Formula & Space group & Functional & Calculated minimum direct band gap [eV] \\
\hline
tetragonal ZnSn₅O₆ & P4mm, tetragonal & r2SCAN+D3(BJ) & 1.483 \\